Calculated properties

Crystal	Case	Theory	Remark	Result
conversion of adsorbed H2O and adsorbed chlorine into adsorbed HCl and adsorbed OH on Ir(111)	-	harmonic transition-state theory on rev-vdW-DF2	this method missed its lab check on barriers	log10(kf/s⁻¹) at 200 °C, per site at unit coverages -1.5; log10(kf/s⁻¹) at 300 °C, per site at unit coverages 1.0; log10(kf/s⁻¹) at 400 °C, per site at unit coverages 2.8; log10 of the reverse reaction rate per site in s⁻¹ at unit coverages and 300 °C 12.0
the reaction Mo((CH3)3CN)2* → Mo(CH3C(CH2)(CH3)N)((CH3)3CN)* + H* on Mo(110)	-	harmonic transition-state theory on optB88-vdW//rev-vdW-DF2	the same calculation in rev-vdW-DF2 missed its lab check on barriers; a ligand is bound by another atom than usual	log₁₀ of the forward rate constant kf (s⁻¹) at 200 °C 6.1; log₁₀ of the forward rate constant kf (s⁻¹) at 300 °C 7.2; log₁₀ of the forward rate constant kf (s⁻¹) at 400 °C 8.0; log10 of the reverse reaction rate per site in s⁻¹ at unit coverages and 300 °C 1.2
loss of one H atom from adsorbed CH3C(CH)NH2 to the Rh(111) surface, leaving CH3C(C)NH2* and H*	-	harmonic transition-state theory on rev-vdW-DF2	this method missed its lab check on barriers	log₁₀ of the forward rate constant kf (s⁻¹) at 200 °C 9.9; log₁₀ of the forward rate constant kf (s⁻¹) at 300 °C 10.4; log₁₀ of the forward rate constant kf (s⁻¹) at 400 °C 10.9; log10 of the reverse reaction rate per site in s⁻¹ at unit coverages and 300 °C 8.1
surface reaction Mo(NH)(CO)3(ads) → MoN(CO)3(ads) + H(ads) on the Mo/N-terminated (001) plane of β-Mo2N	-	harmonic transition-state theory on optB88-vdW//rev-vdW-DF2	the same calculation in rev-vdW-DF2 missed its lab check on barriers	log₁₀ of the forward rate constant kf (s⁻¹) at 200 °C -0.5; log₁₀ of the forward rate constant kf (s⁻¹) at 300 °C 2.0; log₁₀ of the forward rate constant kf (s⁻¹) at 400 °C 3.7; log10 of the reverse reaction rate per site in s⁻¹ at unit coverages and 300 °C 2.9
conversion of adsorbed CH3C(O)CHC(CH2)O and adsorbed oxygen into adsorbed CH2C(O)CHC(CH2)O and adsorbed OH on Pt(111)	-	harmonic transition-state theory on optB88-vdW//rev-vdW-DF2	the same calculation in rev-vdW-DF2 missed its lab check on barriers; the barrier may be too low, as DFT didn't follow the whole path	log10(kf/s⁻¹) at 200 °C, per site at unit coverages 2.4; log10(kf/s⁻¹) at 300 °C, per site at unit coverages 4.0; log10(kf/s⁻¹) at 400 °C, per site at unit coverages 5.2; log10 of the reverse reaction rate per site in s⁻¹ at unit coverages and 300 °C 4.8
the reaction BHCl* → BH* + Cl* on Cu(111)	-	harmonic transition-state theory on optB88-vdW//rev-vdW-DF2	the same calculation in rev-vdW-DF2 missed its lab check on barriers	log₁₀ of the forward rate constant kf (s⁻¹) at 200 °C 7.9; log₁₀ of the forward rate constant kf (s⁻¹) at 300 °C 8.8; log₁₀ of the forward rate constant kf (s⁻¹) at 400 °C 9.4; log10 of the reverse reaction rate per site in s⁻¹ at unit coverages and 300 °C 9.1
splitting of an adsorbed C2H6 molecule into 2 CH3 adspecies on Al/Rh-terminated RhAl(110)	-	harmonic transition-state theory on RPBE//rev-vdW-DF2	the reactant is unbound in this method, so this means little	log₁₀ of the forward rate constant kf (s⁻¹) at 200 °C -16.9; log₁₀ of the forward rate constant kf (s⁻¹) at 300 °C -11.9; log₁₀ of the forward rate constant kf (s⁻¹) at 400 °C -8.5
CH2C(ads) → CHC(ads) + H(ads) on Al-terminated Al3Ta(110)	-	harmonic transition-state theory on optB88-vdW//rev-vdW-DF2	the same calculation in rev-vdW-DF2 missed its lab check on barriers	log₁₀ of the forward rate constant kf (s⁻¹) at 200 °C 1.0; log₁₀ of the forward rate constant kf (s⁻¹) at 300 °C 3.1; log₁₀ of the forward rate constant kf (s⁻¹) at 400 °C 4.7; log10 of the reverse reaction rate per site in s⁻¹ at unit coverages and 300 °C 8.9
the reaction SiHCl2* → SiCl2* + H* on Si-terminated CoSi2(111)	-	harmonic transition-state theory on rev-vdW-DF2	this method missed its lab check on barriers	log₁₀ of the forward rate constant kf (s⁻¹) at 200 °C 9.0; log₁₀ of the forward rate constant kf (s⁻¹) at 300 °C 9.6; log₁₀ of the forward rate constant kf (s⁻¹) at 400 °C 10.1; log10 of the reverse reaction rate per site in s⁻¹ at unit coverages and 300 °C 7.9
reaction CO* → C* + O* on Mo/Si-terminated tetragonal MoSi2(110)	-	harmonic transition-state theory on rev-vdW-DF2	this method missed its lab check on barriers; a much lower path may exist	log₁₀ of the forward rate constant kf (s⁻¹) at 200 °C -5.9; log₁₀ of the forward rate constant kf (s⁻¹) at 300 °C -2.9; log₁₀ of the forward rate constant kf (s⁻¹) at 400 °C -0.7; log10 of the reverse reaction rate per site in s⁻¹ at unit coverages and 300 °C -5.0; log₁₀ of the surface reaction probability per collision from the gas phase at 300 °C -1.2
reaction Ir(acac)3* + H* → Ir(acac)2* + Hacac* on Al/Ir-terminated IrAl(110)	Hacac: acetylacetone (enol), acac: acetylacetonate	harmonic transition-state theory on r2SCAN+rVV10//rev-vdW-DF2	the same calculation in rev-vdW-DF2 missed its lab check on barriers; the path may rise further; only an estimate, as no saddle converged	log10(kf/s⁻¹) at 200 °C, per site at unit coverages 0.8; log10(kf/s⁻¹) at 300 °C, per site at unit coverages 2.8; log10(kf/s⁻¹) at 400 °C, per site at unit coverages 4.1; log10 of the reverse reaction rate per site in s⁻¹ at unit coverages and 300 °C -11.7
the reaction CH3N(CH2)CH3* → CH3N(CH)CH3* + H* on Al/Co-terminated CoAl(110)	-	harmonic transition-state theory on optB88-vdW//rev-vdW-DF2	the same calculation in rev-vdW-DF2 missed its lab check on barriers	log₁₀ of the forward rate constant kf (s⁻¹) at 200 °C 11.3; log₁₀ of the forward rate constant kf (s⁻¹) at 300 °C 11.7; log₁₀ of the forward rate constant kf (s⁻¹) at 400 °C 11.9; log10 of the reverse reaction rate per site in s⁻¹ at unit coverages and 300 °C 7.7
loss of one H atom from adsorbed NH2NH to the W(110) surface, leaving NH2N* and H*	-	harmonic transition-state theory on rev-vdW-DF2	this method missed its lab check on barriers	log₁₀ of the forward rate constant kf (s⁻¹) at 200 °C 3.9; log₁₀ of the forward rate constant kf (s⁻¹) at 300 °C 5.6; log₁₀ of the forward rate constant kf (s⁻¹) at 400 °C 6.8; log10 of the reverse reaction rate per site in s⁻¹ at unit coverages and 300 °C -1.5
bond scission of adsorbed Al(C2H5)2(CH3) that gives Al(C2H5)2* and CH3* on the Al-terminated (110) surface of Al3Ti	-	harmonic transition-state theory on optB88-vdW//rev-vdW-DF2	the same calculation in rev-vdW-DF2 missed its lab check on barriers	log₁₀ of the forward rate constant kf (s⁻¹) at 200 °C 12.4; log₁₀ of the forward rate constant kf (s⁻¹) at 300 °C 12.4; log₁₀ of the forward rate constant kf (s⁻¹) at 400 °C 12.4; log10 of the reverse reaction rate per site in s⁻¹ at unit coverages and 300 °C 9.4; log₁₀ of the surface reaction probability per collision from the gas phase at 300 °C 0.0
the reaction Me-amd* → CH3CNCH3* + CH3N* on Ru/Si-terminated CsCl-type RuSi(110)	Me-amd: N,N'-dimethylacetamidinate	harmonic transition-state theory on optB88-vdW//rev-vdW-DF2	the same calculation in rev-vdW-DF2 missed its lab check on barriers	log₁₀ of the forward rate constant kf (s⁻¹) at 200 °C -0.9; log₁₀ of the forward rate constant kf (s⁻¹) at 300 °C 1.4; log₁₀ of the forward rate constant kf (s⁻¹) at 400 °C 3.1; log10 of the reverse reaction rate per site in s⁻¹ at unit coverages and 300 °C -0.3
reaction CH4* → CH3* + H* on Al-terminated θ-CuAl2(001) precovered with 4.1 CH3 per nm²	1.46 nm² cell	harmonic transition-state theory on rev-vdW-DF2	this method missed its lab check on clean surfaces' barriers; the surface itself rearranges	log₁₀ of the forward rate constant kf (s⁻¹) at 200 °C -4.2; log₁₀ of the forward rate constant kf (s⁻¹) at 300 °C -1.6; log₁₀ of the forward rate constant kf (s⁻¹) at 400 °C 0.2; log10 of the reverse reaction rate per site in s⁻¹ at unit coverages and 300 °C 2.1; log10 of the reactive sticking coefficient at 300 °C, neglecting site blocking by the layer -12.3
splitting of surface-bound SiH3Cl into surface-bound SiH2Cl and H on the Ni/Si-terminated (111) face of NiSi already carrying 2.6 adsorbed silicon atoms per square nanometer	1.16 nm² cell	harmonic transition-state theory on optB88-vdW//rev-vdW-DF2	the same calculation in rev-vdW-DF2 missed its lab check on clean surfaces' barriers	log₁₀ of the forward rate constant kf (s⁻¹) at 200 °C 7.8; log₁₀ of the forward rate constant kf (s⁻¹) at 300 °C 8.4; log₁₀ of the forward rate constant kf (s⁻¹) at 400 °C 8.8; log10 of the reverse reaction rate per site in s⁻¹ at unit coverages and 300 °C 3.4; log₁₀ of the surface reaction probability per collision from the gas phase at 300 °C -3.3
reaction Ti(N(CH3)2)2Cl2* → Ti(N(CH3)2)Cl2* + N(CH3)2* on Si-terminated C54-TiSi2(111)	-	harmonic transition-state theory on optB88-vdW//rev-vdW-DF2	the same calculation in rev-vdW-DF2 missed its lab check on barriers	log₁₀ of the forward rate constant kf (s⁻¹) at 200 °C 10.0; log₁₀ of the forward rate constant kf (s⁻¹) at 300 °C 10.6; log₁₀ of the forward rate constant kf (s⁻¹) at 400 °C 11.1; log10 of the reverse reaction rate per site in s⁻¹ at unit coverages and 300 °C 9.6; log₁₀ of the surface reaction probability per collision from the gas phase at 300 °C 0.0
SiI3CH3(ads) → SiI2CH3(ads) + I(ads) on Si-terminated NbSi2(10-12)	-	harmonic transition-state theory on rev-vdW-DF2	this method missed its lab check on barriers; an adsorbed state has a lower form, perhaps behind a barrier	log₁₀ of the forward rate constant kf (s⁻¹) at 200 °C 10.5; log₁₀ of the forward rate constant kf (s⁻¹) at 300 °C 10.9; log₁₀ of the forward rate constant kf (s⁻¹) at 400 °C 11.1
loss of one H atom from adsorbed COH to the Al/Ni-terminated NiAl(110) surface, leaving CO* and H*	-	harmonic transition-state theory on rev-vdW-DF2	this method missed its lab check on barriers	log₁₀ of the forward rate constant kf (s⁻¹) at 200 °C 4.0; log₁₀ of the forward rate constant kf (s⁻¹) at 300 °C 5.5; log₁₀ of the forward rate constant kf (s⁻¹) at 400 °C 6.6; log10 of the reverse reaction rate per site in s⁻¹ at unit coverages and 300 °C -5.2
reaction C2H5* → CH3CH* + H* on Si-terminated ZrSi2(021) (axes c < a < b)	-	harmonic transition-state theory on RPBE//rev-vdW-DF2	-	log₁₀ of the forward rate constant kf (s⁻¹) at 200 °C 2.2; log₁₀ of the forward rate constant kf (s⁻¹) at 300 °C 4.0; log₁₀ of the forward rate constant kf (s⁻¹) at 400 °C 5.4; log10 of the reverse reaction rate per site in s⁻¹ at unit coverages and 300 °C 6.8
dissociation step *CCN → *CN + *C on the Al-terminated (100) facet of RuAl	-	harmonic transition-state theory on RPBE//rev-vdW-DF2	-	log₁₀ of the forward rate constant kf (s⁻¹) at 200 °C -6.0; log₁₀ of the forward rate constant kf (s⁻¹) at 300 °C -2.6; log₁₀ of the forward rate constant kf (s⁻¹) at 400 °C -0.2; log10 of the reverse reaction rate per site in s⁻¹ at unit coverages and 300 °C -0.1
surface reaction CNH2(ads) → NH2(ads) + C(ads) on Si-terminated PtSi(011) (lattice constants b < a < c)	-	harmonic transition-state theory on rev-vdW-DF2	this method missed its lab check on barriers; the surface itself rearranges; a much lower path may exist	log₁₀ of the forward rate constant kf (s⁻¹) at 200 °C -4.8; log₁₀ of the forward rate constant kf (s⁻¹) at 300 °C -1.7; log₁₀ of the forward rate constant kf (s⁻¹) at 400 °C 0.4; log10 of the reverse reaction rate per site in s⁻¹ at unit coverages and 300 °C -1.1
loss of one H atom from adsorbed CH2CHCCH to the Ru(10-11) surface, leaving CHCHCCH* and H*	-	harmonic transition-state theory on RPBE//rev-vdW-DF2	-	log₁₀ of the forward rate constant kf (s⁻¹) at 200 °C 10.5; log₁₀ of the forward rate constant kf (s⁻¹) at 300 °C 11.0; log₁₀ of the forward rate constant kf (s⁻¹) at 400 °C 11.3; log10 of the reverse reaction rate per site in s⁻¹ at unit coverages and 300 °C 7.2; log₁₀ of the surface reaction probability per collision from the gas phase at 300 °C 0.0